DFT results

Q: What does LAK + Landauer transport give for asymmetric coincidence-site-lattice GB in bcc Mo, Σ = 75, 52.2°, (3 $\bar{4}$ 0)/(2 $\bar{1}$1 10), with O interstitial (MLIP stability rank 58/142 (rank 1 most stable), solute coverage 0.67 atoms/nm²) (remark: the same calculation in r2SCAN missed its lab check on pure metals' clean boundaries; it moved off that site as it relaxed)?
A: The increase in resistance-area product over the clean boundary is 0.022 fΩ m², the specific resistance is 1.02 fΩ m², the mean electron reflectivity seen from the (3 $\bar{4}$ 0) grain is 54.1 %, the mean electron reflectivity seen from the (2 $\bar{1}$1 10) grain is 53.3 % and the Landauer conductance divided by cross-sectional area is 0.5262 ×10¹⁵ S/m².

Task: estimate the PBEsol + Landauer transport result for molybdenum at the Σ5 [001](310) symmetrical tilt grain boundary in fcc copper (substituted for Cu, areal solute concentration 2.47 atoms/nm²) (remark: the same calculation in r2SCAN missed its lab check on pure metals' clean boundaries; what a magnetic solute adds depends strongly on the functional; the functionals differ on the solute's moment; may not be converged; its magnetic state is unsure).
Answer: increase in resistance-area product over the clean boundary 0.496 fΩ m², specific resistance 0.647 fΩ m², average probability of electron reflection 42.6 % and Landauer conductance divided by cross-sectional area 0.6586 ×10¹⁵ S/m²

Q: What does LAK + Landauer transport give for N in the core of a Σ7 (0001) twist GB in hexagonal close-packed Ru (at interstitial sites, 0.75 atoms nm⁻² of solute) (remark: the same calculation in r2SCAN missed its lab check on pure metals' clean boundaries; the solute changed the boundary's structure; may not be converged)?
A: The increase in resistance-area product over the clean boundary is -0.032 fΩ m², the specific resistance is 0.601 fΩ m², the average probability of electron reflection is 50.4 % and the Landauer conductance divided by cross-sectional area is 0.8394 ×10¹⁵ S/m².

Task: estimate the r2SCAN + Landauer transport result for Si on the Al site at the Σ3 (112)[1$\bar{1}$0] symmetric tilt grain boundary of CsCl-type NiAl (areal solute density 1.24 atoms/nm²) (remark: this method missed its lab check on pure metals' clean boundaries; may not be converged).
Answer: increase in resistance-area product over the clean boundary 0.024 fΩ m², specific resistance 0.315 fΩ m², average probability of electron reflection 24.8 % and Landauer conductance divided by cross-sectional area 0.7879 ×10¹⁵ S/m²